First-principles data

Formula; Symmetry; System; Functional; Remark; ¹⁷⁷Hf isotropic hyperfine parameter a_iso [MHz]; ¹⁷⁷Hf anisotropic hyperfine parameter b (A∥ = a + 2b) [MHz]
monoclinic HfO₂; P2₁/c, #14; O monovacancy paired with a Nb atom occupying a Hf lattice site, charge +2, spin 1/2, on the O site with 3 Hf at a mean 2.08 Å, about C1 symmetry, nucleus: Hf with 7 O at 2.04 to 2.27 Å, 3.42 Å from the atom with the most spin; DD-PBE0 on HSE06 geometries; "hardly checked against measurements for such a metal; the isotropic part lacks core polarization"; 11.5; 0.45